First-principles data

AlCo2Si2 (No. 164) was studied in HSE12s, where its lowest optical phonon frequency at Γ (imaginary shown as negative) equals 239.6 cm⁻¹.
Within r2SCAN, AlGaN2 (No. 166) is found to have an a-axis lattice constant of 2.920 angstrom, a c lattice constant of 28.66 angstrom, a crystal density of 5.871 g/cm³, an average distance from each atom to its closest neighbor of 2.056 angstrom, a min. Al–1NN distance of 2.035 angstrom and a d_max from Al to its first coordination shell of 2.047 angstrom.
Within PBEsol+DMFT, oP10-chromium tetraboride is found to have a largest long-lived d-shell local moment in the paramagnetic state of 0.016 Bohr magnetons, a largest instantaneous d-shell moment m_inst of 1.770 Bohr magnetons and a quasiparticle mass renormalization of 1.112.
As measured, MgTe (wurtzite, P63mc) has a density of 3.85 g/cm³. Within r2SCAN, MgTe (Fm-3m) is found to have an a-axis lattice constant of 5.944 angstrom, a crystal density of 4.804 g/cm³, an average distance from each atom to its closest neighbor of 2.972 angstrom, a min. Mg–1NN distance of 2.972 angstrom and a d_max from Mg to its first coordination shell of 2.972 angstrom.
V2ScLaO8 (No. 119) was studied in PBEsol (remark: doubtful), where its hole effective mass mh* harmonically averaged over directions equals 1.415 m₀.
Within LDA (VWN), Zn3Fe2 (No. 164) is found to have a magnetic moment of 0.79 μB/atom.
Within BLYP, NaIn2Cl3 (Immm) (remark: doubtful: it relaxed to a cell whose proportions differ from the given one's by over 8%) is found to have an effective mass of electrons of 0.53 m₀.
Si4GeSn3 (No. 3) was studied in PET-MAD-S 1.6 (machine-learned potential), where its formation energy equals 0.14 eV/atom.
Au5La (No. 123) was studied in vdW-DF, where its cell volume per atom equals 22.0 Å3/atom.
Within optB88-vdW, PdTa (No. 129) (+3% (001) biaxial strain) is found to have a cell volume per atom of 17.1 Å3/atom.
RhMg2Sr (No. 160) was studied in SevenNet-l3i5 (machine-learned potential), where its isotropic shear modulus μ (Hill approximation) equals 17.74 GPa, its E_VRH equals 45.85 GPa, its C11 equals 70.32 GPa, its C12 equals 26.19 GPa, its C13 equals 19.74 GPa and its C33 equals 61.02 GPa.
Within PBEsol, SnNi3 (No. 139) is found to have an average DOS within approximately ±0.2 eV of the Fermi level of 0.641 states/eV per atom, a Fermi velocity averaged over the Fermi surface of 3.951 10⁵ m/s, a direction-averaged Drude plasma frequency of 5.083 eV, a basal-plane Drude plasma energy ħω_p of 4.333 eV, a bare c-axis plasma frequency ωp,c of 6.321 eV and a ρ × λ (directional average) of 9.285 10⁻¹⁶ Ω m².
Within r2SCAN, Sn4Sr3BaO12 (No. 123) is found to have an effective mass of electrons of 0.22 m₀.
CdZn3Pb2O8 (R-3m) was studied in LMBJ, where its calculated energy band gap equals 0.85 eV.
Within PBEsol, AcBr2I (No. 63) is found to have a lowest optical phonon frequency at Γ (imaginary shown as negative) of 40.99 cm⁻¹, a mean high-frequency relative permittivity of 4.930 and a long-wavelength refractive index n∞ averaged over polarisation directions of 2.220.
Within r2SCAN, InZrLu2O (No. 123) is found to have a crystal density of 9.810 g/cm³, an average distance from each atom to its closest neighbor of 2.477 angstrom, an a-axis lattice constant of 4.552 angstrom, a c lattice constant of 4.671 angstrom and an average distance from the Lu site to its 2 nearest neighbors of 2.276 angstrom.
Within PBEsol+DMFT, V2Hf3CN4 (No. 156) is found to have a largest long-lived d-shell local moment in the paramagnetic state of 0.281 Bohr magnetons, a largest instantaneous d-shell moment m_inst of 1.721 Bohr magnetons and a quasiparticle mass renormalization of 1.151.
Within r2SCAN, TiW (Amm2) is found to have an electrical resistivity at 300 K of 27.5 micro-ohm cm.
Experimentally, GaAs (F-43m) has a thermal conductivity of 0.46 W/(cm K) (high resistivity). Within PBEsol, zincblende gallium monoarsenide (No. 216) is found to have an average κL at 300 K of 37.61 W/(m·K) and an average κL at 300 K (isotopically pure) of 38.39 W/(m·K).
RhCoAs2 (No. 31) was studied in HSE06, where its incompressibility equals 175 GPa.
Within HSE06, Hg2Mg2TeSe3 (No. 42) is found to have a highest zone-center phonon frequency of the computed cell of 275.6 cm⁻¹ and a mixing enthalpy with respect to P-4m2 MgHgTe2 and P-4m2 MgHgSe2 of 7.999 meV/atom.
Within HSE06, Hf2MnFeRu4 (I4/mmm) is found to have a calculated energy band gap of 0.00 eV.
AlInCa (No. 189) was studied in PET-OMat-S (machine-learned potential), where its lowest optical phonon frequency at Γ (imaginary shown as negative) equals 79.49 cm⁻¹.
PdCo4Mn (No. 10) was studied in optB88-vdW (remark: doubtful: it includes the strain energy of another functional's geometry), where its formation energy equals 0.08 eV/atom.